First-principles data

formula; symmetry; system; method; remark; result
an isolated pair of neutral Cl and Sn atoms; -; lowest electronic state found, relative to the separate atoms; scalar-relativistic Hartree-Fock; not checked against measurements; "interaction potential at an internuclear distance of 2 Å -1.061 eV; interaction potential at an internuclear distance of 2.2 Å -2.376 eV"
clean Cu(111) surface; -; "C atom (bonded to 3 H and Al; one of 2 alike) of intact adsorbed AlHMe2, coverage 1.14 per nm²"; RPBE ΔSCF on r²SCAN+rVV10 geometries; not checked against measurements; core-level C 1s binding-energy shift (relative to C bonded to 3 H and Al in gaseous AlHMe2, after adding the adsorbate-free surface's work function) -2.08 eV
Fe–Cu pair (neutral atoms, isolated); -; lowest electronic state found, relative to the separate atoms; scalar-relativistic PBE0; not checked against measurements; "interaction potential at an internuclear distance of 1.2 Å 29.95 eV; interaction potential at an internuclear distance of 1.3 Å 18.91 eV; interaction potential at an internuclear distance of 1.4 Å 11.53 eV; interaction potential at an internuclear distance of 1.5 Å 6.900 eV; interaction potential at an internuclear distance of 1.6 Å 3.928 eV; interaction potential at an internuclear distance of 1.8 Å 0.720 eV"
BN; F-43m; vacancy of B next to a vacancy of N, charge +2, spin 1, about C3v symmetry; DD-PBE0 on HSE06 geometries; "such values missed their lab check; not corrected for spin contamination"; "axial ZFS DSS from the spin-spin interaction alone 3989 MHz; magnitude of the zero-field splitting parameter E (spin-spin contribution only) 0.00 MHz"
a-HfO2 with a surface OH coverage of 6.7 per nm²; -; "H2O adsorbed on a full inhibitor layer of butanethiol (bound by BuSH + OH* → C4H9S* + H2O; 3.3 per nm²), 1.19 nm² cell, gas at 10 Pa"; transition-state theory on optB88-vdW//r²SCAN+rVV10; "r2SCAN+rVV10 missed its lab check on layers' densities and losses; one patch of a glass that a learned potential made"; log10 of the equilibrium fractional coverage by the intact molecule at 250 °C, ignoring reactions -6.8
(010) face of orthorhombic NiSi (Pnma, b shortest), initially bare, with bromine adsorbed at an areal density of 14.2 atoms nm⁻²; -; 1.13 nm² cell; r²SCAN+rVV10; "a rebuilt layer, which a real surface needn't reach; the starting surface has a lower form"; "avg. Bader partial charge prior to modification, surface Ni binding 1 added Br -0.41 e; average Bader charge on surface Ni atoms with 1 added Br, after surface modification -0.28 e; mean Ni–Si back-bond length before modification, for back bonds that stay intact, surface Ni bonded to 1 of the added Br 2.278 Å; average length of the unbroken Ni–Si back bonds after surface modification, for surface Ni atoms with 1 added Br attached 2.231 Å"
Si; -; substitutional Er (Er_Si), charge -1, Er relaxed off the site, no free-carrier scattering, 1e20 defects/cm³, 300 K, relaxation-time approximation; HSE06 (partly with r²SCAN force constants) + T-matrix and Boltzmann transport; "the same calculation in r2SCAN missed its lab check on dopants that give free carriers; from a small supercell, whose images affect the defect strongly; rough, as an atom is too loosely held to be harmonic"; "cut-off frequency below which phonon modes account for 50% of the lattice heat conduction 4.0 THz; phonon mean-free-path threshold below which 50% of heat conduction occurs 46 nm"
Ru(0001): cyclo[CCHCH(O)CH2CH2CH]* → cyclo[CCCH2CH2CH(O)CH]* + H*; -; -; r²SCAN+rVV10//rev-vdW-DF2; the same calculation in rev-vdW-DF2 missed its lab check; activation barrier relative to the adsorbed reactant 0.42 eV